Calculations on GaAl$_{3}$SbAs$_{3}$ (No. 156) with PET-OMat-S (machine-learned potential) yield an elastic stiffness coefficient c$_{44}$ of 28.59 GPa, a VRH Poisson's ratio of 0.260, an estimated Vickers hardness (empirical correlation) of 5.013 GPa, a longitudinal acoustic velocity (polycrystalline average) of 5.002 km/s, a polycrystalline shear wave velocity of 2.849 km/s and a Debye temperature (elastic) of 321.4 K. Calculations on ZrCo$_{4}$Al$_{5}$ (No. 123) with MACE-MPA-0 (machine-learned potential) yield an elastic stiffness coefficient c$_{44}$ of 123.4 GPa, a VRH Poisson's ratio of 0.252, a longitudinal acoustic velocity (polycrystalline average) of 7.041 km/s, a polycrystalline shear wave velocity of 4.054 km/s and a Debye temperature (elastic) of 571.5 K. With PET-OMat-S (machine-learned potential), we obtain for NiAgCu$_{2}$Al$_{6}$ (No. 156) an elastic stiffness coefficient c$_{44}$ of 47.75 GPa, a VRH Poisson's ratio of 0.289, a longitudinal acoustic velocity (polycrystalline average) of 5.931 km/s, a polycrystalline shear wave velocity of 3.233 km/s and a Debye temperature (elastic) of 432.7 K. With MACE-MPA-0 (machine-learned potential), we obtain for FeCoPt (P63/mmc) an elastic stiffness coefficient c$_{44}$ of 74.40 GPa, a VRH Poisson's ratio of 0.294, a longitudinal acoustic velocity (polycrystalline average) of 5.104 km/s, a polycrystalline shear wave velocity of 2.757 km/s and a Debye temperature (elastic) of 388.8 K.